1. Mg2GeO4 [Fd-3m]: HSE06 hole mass (harmonic mean over directions) 0.933 m_e
2. Ba4Mg3Si4Sr [Pm]: LAK theoretical band gap 0.35 eV
3. La3NTeSe [P21/m]: PET-OMAD-S (machine-learned potential) (remark: without LO-TO splitting) top optical phonon 520 cm-1
4. CN4Nb2Zr3 [Cm], Hf replacing Nb (next to 3 C and 3 N), 1 in every 6 substituted: r2SCAN lattice constant a 5.572 Å, lattice constant b 3.218 Å, lattice constant c 13.21 Å, mean distance from the doped site to its 6 nearest neighbours 2.257 Å, change in volume per atom 0.641 %